{"compound": "ferroelectric Pca2_1 Hf0.5Zr0.5O2(001) film sandwiched between W(110) electrodes under short-circuit conditions", "system": "8 cation planes thick, ordered alloy, bcc W strained to fit the film, abrupt single-domain model, polarization counted from cubic fluorite, with 1/2 O removed for each outermost cation at its top interface, polarized away from the top interface", "method": "r2SCAN+rVV10", "remark": "not checked against measurements; includes any change in the interface's reconstruction", "relative formation energy ΔE_f (stoichiometric interface as zero, O2 reservoir at 0 K, uncorrected) [eV per O removed]": 4.48}
{"compound": "ferroelectric Pca2_1 Hf0.5Zr0.5O2(001) film sandwiched between Mo(110) electrodes under short-circuit conditions", "system": "8 cation planes thick, ordered alloy, bcc Mo strained to fit the film, abrupt single-domain model, polarization counted from cubic fluorite, with 1 O removed for each outermost cation at its top interface, polarized toward the top interface", "method": "PBEsol with a finer k-mesh on r2SCAN+rVV10 geometries", "remark": "not checked against measurements; includes any change in the interface's reconstruction", "relative formation energy ΔE_f (stoichiometric interface as zero, O2 reservoir at 0 K, uncorrected) [eV per O removed]": 4.51}
{"compound": "a shorted capacitor of polar (Pca21) Hf0.5Zr0.5O2 (111) between Ru(0001) electrodes", "system": "6 cation planes thick, ordered alloy, hcp Ru strained to fit the film, abrupt single-domain model, polarization counted from cubic fluorite, with 1 O removed for each outermost cation at its top interface, polarized away from the top interface", "method": "PBEsol with a finer k-mesh on r2SCAN+rVV10 geometries", "remark": "not checked against measurements; includes any change in the interface's reconstruction", "relative formation energy ΔE_f (stoichiometric interface as zero, O2 reservoir at 0 K, uncorrected) [eV per O removed]": 3.86}
{"compound": "shorted FeCAP made of (001)-oriented Pca21 Hf0.5Zr0.5O2 and (111)-oriented, titanium-terminated TiN electrodes", "system": "8 cation planes thick, ordered alloy, rock-salt TiN strained to fit the film, abrupt single-domain model, polarization counted from cubic fluorite, with 1 O removed for each outermost cation at its top interface, polarized toward the top interface", "method": "r2SCAN+rVV10", "remark": "not checked against measurements; an energy is sensitive to spin; the reference film became distorted at an interface; includes any change in the interface's reconstruction", "relative formation energy ΔE_f (stoichiometric interface as zero, O2 reservoir at 0 K, uncorrected) [eV per O removed]": 5.72}